Calculated properties

r2SCAN gives Au2MgSiS4 (space group Pmn2_1, no. 31) a mass per unit volume of 5.442 g/cm^3, an average nearest-neighbor distance of 2.228 Å, an a of 7.691 Å, a b of 7.121 Å, a c of 6.402 Å and a ⟨d⟩ from the Mg site to its 4 NNs of 2.539 Å.
r2SCAN predicts that BaSrLi4 (space group Immm) has a mass per unit volume of 1.907 g/cm^3, an average nearest-neighbor distance of 3.286 Å, an a of 5.299 Å, a b of 9.066 Å, a c of 9.160 Å and a ⟨d⟩ from the Li site to its 3 NNs of 3.059 Å.
r2SCAN gives Fr2CuCl5 (space group P4/mmm) a mass per unit volume of 4.125 g/cm^3, an average nearest-neighbor distance of 2.666 Å, an a of 7.324 Å, a c of 5.154 Å and a first-shell ⟨d⟩ at the Cl site of 2.383 Å.
PBEsol gives NaHF (space group C2/m, no. 12) a mass per unit volume of 1.924 g/cm^3, an average nearest-neighbor distance of 1.764 Å, an a of 4.537 Å, a b of 4.533 Å, an angle between the a and c axes of the conventional cell of 90.87 ° and a ⟨d⟩ from the Na site to its 5 NNs of 2.280 Å.
r2SCAN predicts that intermetallic MgY2Li (space group P4mm, no. 99) has a mass per unit volume of 3.182 g/cm^3, an average nearest-neighbor distance of 3.181 Å, an a of 3.778 Å, a c of 7.644 Å and a ⟨d⟩ from the Li site to its 13 NNs of 3.384 Å.
r2SCAN predicts that intermetallic Ru4Al3In9 (space group P1, no. 1) has a mass per unit volume of 7.499 g/cm^3, an average nearest-neighbor distance of 2.607 Å, an a of 6.934 Å, a b of 6.966 Å, a c of 6.971 Å and an average nearest-neighbor distance around In (CN = 2) of 2.681 Å.
r2SCAN gives Ga3Al3P4As2 (space group Pmm2, no. 25) a mass per unit volume of 3.685 g/cm^3, an average nearest-neighbor distance of 2.380 Å, an a of 3.913 Å, a b of 11.74 Å, a c of 5.530 Å and a ⟨d⟩ from the As site to its 4 NNs of 2.442 Å.
PBEsol gives In2SbAlP3As (space group Pm, no. 6) a mass per unit volume of 4.563 g/cm^3, an average nearest-neighbor distance of 2.468 Å, an a of 6.792 Å, a b of 4.173 Å, a c of 7.641 Å and an angle between the a and c axes of the conventional cell of 113.4 °.
r2SCAN predicts that intermetallic AgCu2Al2 (space group P3m1, no. 156) has a mass per unit volume of 6.388 g/cm^3, an average nearest-neighbor distance of 2.482 Å, an a of 4.098 Å, a c of 5.164 Å and a ⟨d⟩ from the Ag site to its 11 NNs of 2.766 Å.
PBEsol gives platinum zinc fluoride (PtZnF4) (space group I-4, no. 82) a mass per unit volume of 6.852 g/cm^3, an average nearest-neighbor distance of 1.926 Å, an a of 6.961 Å, a c of 3.366 Å and a ⟨d⟩ from the Pt site to its 4 NNs of 1.985 Å.
HSE06 gives Y2GeMoO8 (space group I-4, no. 82) a mass per unit volume of 5.523 g/cm^3, an average nearest-neighbor distance of 1.866 Å, an a of 5.084 Å, a c of 11.04 Å and an average nearest-neighbor distance around Y (CN = 8) of 2.356 Å.
r2SCAN predicts that YNi2Ga2C (space group P4/mmm) has a mass per unit volume of 7.233 g/cm^3, an average nearest-neighbor distance of 2.234 Å, an a of 3.950 Å, a c of 5.263 Å and a ⟨d⟩ from the Ni site to its 2 NNs of 1.975 Å.
r2SCAN gives intermetallic NbRu2 (space group I4/mmm, no. 139) a mass per unit volume of 10.79 g/cm^3, an average nearest-neighbor distance of 2.626 Å, an a of 2.748 Å, a c of 12.03 Å and a ⟨d⟩ from the Nb site to its 12 NNs of 2.857 Å.
r2SCAN predicts that sodium lithium gold carbide (Na2LiAu3C6) (space group R32, no. 155) has a mass per unit volume of 5.123 g/cm^3, an average nearest-neighbor distance of 1.735 Å, an a of 7.193 Å, a c of 15.54 Å, an average nearest-neighbor distance around Li (CN = 6) of 2.287 Å and an average nearest-neighbor distance around Na (CN = 6) of 2.592 Å.
r²SCAN+rVV10 predicts that AgGaSSe (space group C2/m) has a mass per unit volume of 5.158 g/cm^3, an average nearest-neighbor distance of 2.466 Å, an a of 9.083 Å, a b of 3.481 Å, a c of 12.12 Å and an angle between the a and c axes of the conventional cell of 104.1 °.
r2SCAN predicts that lead germanide (PbGe13) (space group I-4m2, no. 119) has a mass per unit volume of 5.687 g/cm^3, an average nearest-neighbor distance of 2.485 Å, an a of 4.072 Å, a c of 40.55 Å and a ⟨d⟩ from the Pb site to its 4 NNs of 2.662 Å.
r2SCAN predicts that intermetallic Mo3Al5 (space group Cmmm, no. 65) has a mass per unit volume of 5.853 g/cm^3, an average nearest-neighbor distance of 2.636 Å, an a of 8.094 Å, a b of 8.353 Å, a c of 3.548 Å and a ⟨d⟩ from the Mo site to its 12 NNs of 2.791 Å.
PBEsol predicts that intermetallic VNb (space group Cmmm, no. 65) has a mass per unit volume of 7.797 g/cm^3, an average nearest-neighbor distance of 2.637 Å, an a of 3.164 Å, a b of 4.588 Å, a c of 4.220 Å and a ⟨d⟩ from the V site to its 8 NNs of 2.712 Å.
PBEsol predicts that Gd3NiAg2 (space group P4/mmm) has a mass per unit volume of 9.442 g/cm^3, an average nearest-neighbor distance of 3.022 Å, an a of 3.478 Å, a c of 10.85 Å and a first-shell ⟨d⟩ at the Gd site of 3.228 Å.
r2SCAN gives MgHg5Se4Te2 (space group P31m, no. 157) a mass per unit volume of 7.149 g/cm^3, an average nearest-neighbor distance of 2.677 Å, an a of 7.679 Å, a c of 7.269 Å and an average nearest-neighbor distance around Hg (CN = 4) of 2.743 Å.
r2SCAN predicts that Be4Te3O (space group P-43m) has a mass per unit volume of 5.094 g/cm^3, an average nearest-neighbor distance of 2.047 Å, an a of 5.214 Å and a ⟨d⟩ from the Te site to its 4 NNs of 2.445 Å.
r2SCAN gives calcium ruthenium zinc oxide (Ca2RuZnO6) (space group I4/m, no. 87) a mass per unit volume of 4.997 g/cm^3, an average nearest-neighbor distance of 2.021 Å, an a of 5.331 Å, a c of 8.011 Å and a ⟨d⟩ from the Ca site to its 12 NNs of 2.742 Å.
r2SCAN predicts that Ag2ZnSiS4 (space group I-4, no. 82) has a mass per unit volume of 4.371 g/cm^3, an average nearest-neighbor distance of 2.268 Å, an a of 5.706 Å, a c of 10.21 Å and a ⟨d⟩ from the Si site to its 4 NNs of 2.137 Å. Measurements on Ag2ZnSiS4 (monoclinic, Pc) find a density of 4.366 g/cm³ (calculated from X-ray cell).
HSE06 gives TiSiO4 (titanium orthosilicate) (space group I-4, no. 82) a mass per unit volume of 1.907 g/cm^3, an average nearest-neighbor distance of 1.646 Å, an a of 5.565 Å, a c of 7.870 Å and a ⟨d⟩ from the Ti site to its 4 NNs of 1.791 Å.
r2SCAN gives magnesium cadmium mercury telluride (Mg2CdHg2Te5) (space group R3m, no. 160) a mass per unit volume of 5.733 g/cm^3, an average nearest-neighbor distance of 2.818 Å, an a of 4.624 Å, a c of 56.32 Å and a ⟨d⟩ from the Hg site to its 4 NNs of 2.842 Å.
r2SCAN predicts that intermetallic SrMgAu2Sn2 (space group P-3m1, no. 164) has a mass per unit volume of 8.537 g/cm^3, an average nearest-neighbor distance of 2.891 Å, an a of 4.679 Å, a c of 7.625 Å and a ⟨d⟩ from the Sn site to its 7 NNs of 2.973 Å.
r2SCAN predicts that NbAu (space group Pmma) has a mass per unit volume of 13.90 g/cm^3, an average nearest-neighbor distance of 2.861 Å, an a of 4.690 Å, a b of 2.861 Å, a c of 5.161 Å and a ⟨d⟩ from the Au site to its 12 NNs of 2.903 Å.
r2SCAN predicts that InGaPSb (space group P222_1, no. 17) has a mass per unit volume of 5.149 g/cm^3, an average nearest-neighbor distance of 2.530 Å, an a of 6.019 Å, a b of 6.040 Å, a c of 5.985 Å and a ⟨d⟩ from the Sb site to its 4 NNs of 2.698 Å.
HSE06 gives Bi2Ge2O7 (space group C2/m, no. 12) a mass per unit volume of 6.821 g/cm^3, an average nearest-neighbor distance of 1.846 Å, an a of 7.284 Å, a b of 9.312 Å, a c of 4.925 Å and an angle between the a and c axes of the conventional cell of 100.2 °.
r2SCAN predicts that copper silicide (CuSi) (space group Pm-3m, no. 221) has a mass per unit volume of 5.771 g/cm^3, an average nearest-neighbor distance of 2.578 Å, an a of 2.976 Å and a ⟨d⟩ from the Cu site to its 8 NNs of 2.578 Å.
r2SCAN gives intermetallic CuAuAgIn (space group P4_2/mmc, no. 131) a mass per unit volume of 11.86 g/cm^3, an average nearest-neighbor distance of 2.836 Å, an a of 4.011 Å, a c of 8.409 Å and a ⟨d⟩ from the Cu site to its 12 NNs of 2.883 Å.
r2SCAN gives NaCl-type magnesium telluride ((001) biaxial strain, ε = +1%) a mass per unit volume of 4.737 g/cm^3, an average nearest-neighbor distance of 2.955 Å, a shortest Mg–neighbor distance in the first coordination shell of 2.955 Å, a maximum first-shell bond length around magnesium of 3.002 Å and an out-of-plane strain ε_⊥ for the (001) orientation of -0.576 %. In the lab, unstrained MgTe (phase not stated) shows a density of 3.86 g/cm³ (hexagonal).